First-principles data

crystal & space group & method & enthalpy of formation [eV per atom] \\
\hline
Na2ZnNiO4 & P2/c & r2SCANh & -1.46 \\
W₃TaCuS₈ & #194 & DFT (r2SCAN) & -0.88 \\
Ti₄LuGd₃O₁₄ & #5 & DFT (r2SCAN) & -3.59 \\
MnMgO₃ & #148 & r2SCAN+U & -2.39 \\
ordered Pt₃Ge₀.₅Si₀.₅ & #121 & DFT (r2SCAN) & -0.40 \\
W₄V₂O₁₇ & #12 & DFT (r2SCAN) & -2.28 \\
V2Ru2OsTe & I-4m2 & DFT (r2SCAN) & -0.24 \\
CoGe₄O₁₀ & #136 & r2SCAN+U & -1.70 \\
Sn₃TlHf₃₅GeC₂₈Sb₁₀ & #146 & DFT (r2SCAN) & -0.88 \\
Ca4Zn2As2Te3 & P-3m1 & r2SCAN+rVV10 & -1.39 \\
LaPb₂Cl₂F₅ & #12 & r2SCAN+rVV10 & -3.02 \\
GeNb₄Se₈ & #160 & r2SCAN+rVV10 & -0.91 \\